DFT results

apatite-type strontium chlorovanadate by r²SCAN → static dielectric constant κ 10.8
triclinic nickel gallium oxide NiGaO3 (P-1) by r²SCAN+U and HSE06 → static dielectric constant κ 12.9